DFT results

the reaction HCOOH* → HCOO* + H* on Ir(111) precovered with 2.9 CH2CHCH2 per nm², 1.03 nm² cell by rev-vdW-DF2 (remark: this method missed its lab check on clean surfaces' barriers; any barrier to entering the layer is left out) → transition-state energy relative to the gas-phase reactant -0.51 eV
ZrCl4/Ge(100)-(2×1) with SH and H on opposite ends of each dimer and every SH on the same side of the row, coverage 0.78 per nm², intact by HSE06-D3//r2SCAN+rVV10 (remark: not checked against measurements) → adsorbate binding energy E_b (more negative = stronger binding) -1.13 eV
bare α-Al2O3(1-102), surface O atom (bonded to 3 Al, and to Hf of the adsorbate; 0.2 Å above the adsorbate-free surface's top heavy atom; one of 2 alike) beside intact adsorbed HfCl4, coverage 0.82 per nm² by r2SCAN on r2SCAN+rVV10 geometries → atoms-in-molecules (AIM) charge on O in the ground state -1.54 e, atoms-in-molecules (AIM) charge on O with the core vacancy present and its charge counted -0.91 e, initial-state O 1s CLS range over like atoms (max − min) 0.32 eV
amorphous phase of In-Ga-Zn-O with 2:3:1 cation stoichiometry, O atom (bonded to 1 Ga and 3 Zn; 3.22 Å from the defect) at interstitial H (charge -1; as a hydroxyl; nearest metals Zn at 2.4 Å, Zn at 2.5 Å, In at 2.6 Å, Ga at 2.9 Å and Ga at 3.3 Å) by r²SCAN (remark: not checked against measurements; a learned potential made the glass; metals trap two of the electrons, and in HSE06 such forms are almost never as stable as charge +1; includes a lasting rearrangement of the glass; without the cell's charged background, about 0.2 eV higher per unit of positive charge; with the core hole its sign may differ) → O 1s BE shift (initial state only) vs. mean O BE of the defect-free film 0.48 eV, initial-state oxygen 1s core-electron binding energy minus that of the same atom without the defect -0.12 eV